{"compound": "TiCuB", "space_group": "P3̄m1", "system": "+3% biaxial strain in the (0001) plane", "method": "HSE06", "calculated bandgap energy [eV]": 0.00}
{"compound": "LuCuAl₄Ge₂", "space_group": "R3̄m", "method": "N12", "calculated bandgap energy [eV]": 0.00}
{"compound": "WMn₂B₄", "space_group": "Immm", "system": "+1.5% biaxial strain in the (010) plane", "method": "PBEsol", "DOS near E_F (about ±0.2 eV) [states/eV per atom]": 0.337, "spin polarisation near the Fermi level [%]": -33.18, "maximum spin magnetic moment on a single atom [μ_B]": 1.732, "energy difference ΔE with respect to the unstrained lattice [meV atom⁻¹]": 7.128, "avg. in-plane stress (+ = tension) [GPa]": 9.154}
{"compound": "AgSbSe", "space_group": "Pnma", "system": "+1.6% uniaxial strain along [001]", "method": "HSE06", "maximum distance from Sb to its first-shell neighbors [Å]": 2.887}
{"compound": "MgSc2ZrO6", "space_group": "R3", "method": "SCAN", "V/N [Å3/atom]": 11.6}
{"compound": "Ce2Pd4CuGa3", "space_group": "P-4m2", "method": "PBEsol+SOC", "DOS near E_F (about ±0.2 eV) [states/eV per atom]": 1.686, "maximum spin magnetic moment on a single atom [μ_B]": 0.504, "maximum magnitude of the site-projected orbital moment [μ_B]": 0.461}
{"compound": "Sr₃RuO₆", "space_group": "C2/m", "system": "-1.5% uniaxial strain along [100]", "method": "r2SCAN", "net magnetization [Bohr magnetons per atom]": 0.20}
{"compound": "Ba₃SrFe₂O₆", "space_group": "C2", "method": "MACE-MPA-0 (machine-learned potential)", "remark": "without LO-TO splitting", "highest optical phonon frequency at Γ [1/cm]": 409}
{"compound": "K₂MnBr₄", "space_group": "I4/mmm", "method": "r2SCAN", "remark": "not the ground state", "V/N [Å3/atom]": 33.0}
{"compound": "InRu₂P", "space_group": "Cmcm", "method": "MACE-MPA-0 (machine-learned potential)", "remark": "doubtful: it relaxed to a cell whose proportions differ from the given one's by over 8%", "lowest q = 0 optical phonon frequency ν_opt (minus sign if imaginary) [1/cm]": 80.72}
{"compound": "Ge₂S₃H₂", "space_group": "R3̄", "system": "+1.5% biaxial strain in the (0001) plane, other dimensions held", "method": "GW (G0W0@r²SCAN)", "calculated bandgap energy [eV]": 4.67}
{"compound": "Hg₄CdSe₂Te₃", "space_group": "R3m", "method": "HSE06", "calculated bandgap energy [eV]": 0.00}
{"compound": "Cd₃Hg₃SSe₅", "space_group": "Cm", "method": "PBEsol", "enthalpy of formation [eV per atom]": -0.40}
{"compound": "MgAg₂MnO₄", "space_group": "P2/m", "method": "r2SCAN", "conduction-band effective mass [m_0]": 0.77}
{"compound": "NiAs-type NbS", "space_group": "P63/mmc", "experimental value": "a = 3.32, c = 6.46 Å (NiAs type, 298 K)", "method": "r2SCAN", "a [Å]": 3.295, "length of lattice vector c [Å]": 6.625, "density ρ [g cm⁻³]": 6.661, "mean nearest-neighbour distance [Å]": 2.522}
{"compound": "La4RhAg2In", "space_group": "R-3m", "system": "+3% biaxial strain in the (0001) plane, other dimensions held", "method": "r2SCAN", "DOS near E_F (about ±0.2 eV) [states/eV per atom]": 0.734, "energy difference ΔE with respect to the unstrained lattice [meV atom⁻¹]": 17.81, "avg. in-plane stress (+ = tension) [GPa]": 3.320}